Computed values

Ti$_2$CN in #141, W diffusion by exchange with a vacancy, ordered alloy, substitutional on the Ti site, paired with a Ti vacancy
functional: r2SCAN
remark: not checked against measurements; activation energies built on it missed their lab check
migration barrier (along [100]): 4.85 eV
upper bound on the migration barrier (in all three dimensions): 5.44 eV
top of the highest hop in which the guest moves (above the lowest guest-vacancy pair): 4.85 eV

hydroxylated (111) facet of bixbyite-structured In$_2$O$_3$ with 3.4 bridged OH groups/nm², band of the symmetric Mo-O stretch of O bonded to In and Mo (mixed with the skeletal bend at In bonded to six O; one mode per cell) at the reacting site after the step O-H* + MoO2Cl2 → O-MoO2Cl* + HCl, supercell cross-section 1.8 nm²
functional: rev-vdW-DF2
remark: such values missed their lab check in r2SCAN+rVV10; the product may have lower forms
harmonic wavenumber: 934 cm-1

amorphous indium gallium zinc oxide with an atomic ratio of In:Ga:Zn = 1:3:2, Ga atom (bonded to 4 O; 2.94 Å from the defect) at interstitial H (charge -1; as H on metal; nearest metals Zn at 1.6 Å, Ga at 1.8 Å, Zn at 2.8 Å, Zn at 2.9 Å and Ga at 2.9 Å)
functional: r2SCAN
remark: not checked against measurements; a learned potential made the glass; usually not the lowest form at this charge; without the cell's charged background, about 0.2 eV higher per unit of positive charge; with the core hole its sign may differ
initial-state Ga 1s binding-energy shift (relative to its element's mean in the defect-free film): -0.27 eV
initial-state Ga 1s binding-energy shift (relative to the same atom without the defect): -0.33 eV

Ti + In system (two neutral atoms in free space), head-on impact, CM-frame energies, lowest electronic state obtained
functional: scalar-relativistic CCSD(T)
remark: not checked against measurements
distance of closest approach (at 1000 eV): 0.605 Å
distance of closest approach (at 3000 eV): 0.418 Å

gas-phase dissociation PtHMe3⁻ → PtHMe2⁻ + CH3
functional: ωB97M-V//ωB97X-D3(BJ)
remark: not checked against measurements
dissociation energy at 0 K: 1.34 eV

m-HfO$_2$, interstitial Fe (Fe$_{\mathrm{i}}$), charge 0, spin 1, about C1 symmetry, nucleus: O with 4 Hf at 2.16 to 2.32 Å and 1 Fe at 2.41 Å, 2.41 Å from the atom with the most spin
functional: PBEsol on HSE06 geometries
isotropic ¹⁷O hyperfine coupling a: -18.9 MHz
axial ¹⁷O hyperfine coupling b (A∥ = a + 2b): -4.08 MHz
net spin on the atom (in its Voronoi cell): 0.049 electrons

epsilon-HfH$_2$ in #139, geometry optimized at the r²SCAN level
functional: LAK + Boltzmann transport with a constant relaxation time
remark: the same calculation in r2SCAN missed its lab check on Hall coefficients for a constant mean free path
ordinary weak-field Hall coefficient at 295 K (negative if electron-like) (field along a): -5.93 ×10⁻¹⁰ m³/C
ordinary weak-field Hall coefficient at 295 K (negative if electron-like) (field along c): -10.8 ×10⁻¹⁰ m³/C
ordinary weak-field Hall coefficient at 295 K (negative if electron-like) (averaged over directions): -7.55 ×10⁻¹⁰ m³/C

Br/Ag(100) with 18.1 Br atoms nm⁻² adsorbed on the originally clean surface, 1.33 nm^2 surface supercell
functional: r2SCAN+rVV10
remark: a rebuilt layer, which a real surface needn't reach
mean Bader charge (added Br bonded to 5 Ag, with at least one of those over 0.6 Å above it): -0.42 e
mean Br-Ag bond length (added Br bonded to 5 Ag, with at least one of those over 0.6 Å above it): 2.882 Å

bare C54-TiSi2(001), surface Ti atom (bonded to H and 8 Si, and to C and Ga of the adsorbate; 0.1 Å above the adsorbate-free surface's top heavy atom) beside intact adsorbed GaMe3, coverage 0.64 per nm²
functional: r2SCAN ΔSCF on r2SCAN+rVV10 geometries
remark: its lab check passed, but had no case like this; the thin slab distorts; the surface is metastable, as it has a lower form; its calibration, in a metal, may not carry over; at best metastable, as a reacted form is lower
core-level Ti 2p3/2 binding energy (from the Fermi level, calibrated to one measured line): 454.03 eV

Cl + I system (two neutral atoms in free space), lowest unrestricted SCF solution located
functional: scalar-relativistic CCSD(T)
remark: unlike r2SCAN's
net number of unpaired spins (0.9 Å apart): 0.00

Sb occupying a Si site at the coincidence-site-lattice Σ5 (310)[001] symmetric tilt boundary in fluorite CoSi$_2$, area per solute atom of 0.89 nm²
functional: r2SCAN
remark: not checked against measurements
segregation energy from a substitutional site in bulk CoSi2 (negative if bound) (most stable site): -0.75 eV

amorphous In-Ga oxide (In:Ga = 1:5), interstitial H (charge 0; as H on metal; nearest metals Ga at 2.1 Å, Ga at 2.1 Å, Ga at 2.6 Å, Ga at 3.0 Å and Ga at 3.1 Å)
functional: HSE06 on r2SCAN geometries
remark: not checked against measurements; a learned potential made the glass; this form is never the stable one in HSE06
standard deviation of the whole ESR pattern from In, Ga and H hyperfine splittings: 22.9 mT
standard deviation of the whole ESR pattern from In, Ga and H hyperfine splittings (without the nucleus that adds most): 7.3 mT
participation ratio of the spin (as a share of a cell of about 180 atoms): 0.020